Computed values

1. one HCl molecule on free-standing monolayer h-BN with a ten-atom hole (two fused rings) whose 8 rim atoms each carry one H, the relaxed defect's two sides differ, and one is called the upper: RPBE-D3(0) on r2SCAN+rVV10 geometries (remark: r2SCAN+rVV10 missed its lab check on the few such cases measured; partly strain, at r2SCAN+rVV10's lattice constant) barrier to pass through the sheet from its physisorption well on the upper side 0.20 eV